DFT results

| crystal | symmetry | case | theory | result |
|---|---|---|---|---|
| Pd32P | Pm-3m | no spin | r2SCAN | formation energy -0.04 eV/atom |
| Fe6CoSi | R-3m, #166 | - | r2SCAN | mean surface energy of the equilibrium shape 2.501 J/m²; flatness of the equilibrium shape 1.02; elongation of the equilibrium shape 1; sphericity of the equilibrium shape 0.97; formation energy of a 5 nm particle 0.064 eV per atom |
| GaSb3O6 | Cmc21, #36 | - | HSE06 | calculated band gap 4.14 eV |
| NdNiSb | F-43m, #216 | - | r2SCAN | shear modulus 49 GPa; Young's modulus 125 GPa |
| Ta3Cr3N | Fd-3m, #227 | - | r2SCAN | shear modulus 141 GPa; Young's modulus 358 GPa |
| ScCd3 | P63/mmc | (21-30) surface | r2SCAN+rVV10 | work function 4.20 eV |
| Mg2Ir5GeB2 | P4/mbm, #127 | neutral Va(Mg), Mg-rich | r2SCAN | formation energy 2.55 eV |
| Zr2Co17 | R-3m, #166 | (10-11) face | r2SCAN | adsorption energy of O by r2SCAN -1.683 eV |
| W3Si4 | I4/mmm | - | r2SCAN | calculated band gap 0.00 eV |
| Mn2Fe4GeSi | R-3m | - | r2SCAN | bulk modulus 144 GPa |
| Mg3Ga2Se6 | C2, #5 | - | r2SCAN+rVV10 | formation energy -1.09 eV/atom |
| cinnabar (mercury sulfide) | - | Cu(Hg) | r2SCAN+rVV10, against HSE06's band edges | defect's donor level, below the conduction-band bottom 1.88 eV; defect's acceptor level, above the valence-band top 1.10 eV; defect's deepest level, from the nearer band edge 1.10 eV; peak of the defect's emission 0.79 eV; defect's classical barrier to capture 0.50 eV |